DFT results

formula; symmetry; case; method; remark; electron affinity [eV]
Ga₃Al₂As₃Sb₂; I4̄m2; (1 0 0)-oriented surface, slab thickness = 4.2 Å; SCAN; -; 4.04
diantimony trisulfide (Sb₂S₃); -; sheet; PBEsol; -; 4.76
Pb₅Se₄Te; C2/m; (1 0 0)-oriented surface, slab thickness = 6.3 Å; optB86b-vdW; -; 4.23
MoW2S6; Cm; sheet, 1 layer; PBE+D3(BJ); -; 3.95
carbon (C); -; Si on a lattice site in a sheet, 1/32 substitution; r2SCAN; doubtful; 4.34
In₂SeS; Pmn2₁; (1 0 0)-oriented surface, slab thickness = 8.1 Å; PBEsol+D3; -; 4.41
SnSSe; Imma; (1 1 0)-oriented surface, slab thickness = 10.6 Å; PBEsol; -; 5.30
HfSSe; P3m1; sheet, thickness of 2 layers; HSE06@PBE; -; 4.70
MgZnO₂; P3m1; (112̄0)-oriented surface, slab thickness = 4.9 Å; PBE+D3(BJ); -; 3.49
InGaAlN₃; P2₁; (0 0 1)-oriented surface, slab thickness = 9.8 Å; r2SCAN; -; 4.29
Mg₄ZnO₅; C2/m; (1 1 0)-oriented surface, slab thickness = 11.3 Å; PBEsol; -; 3.26
CdZn₃O₄; P3m1; (112̄0)-oriented surface, slab thickness = 4.9 Å; HSEsol; -; 4.20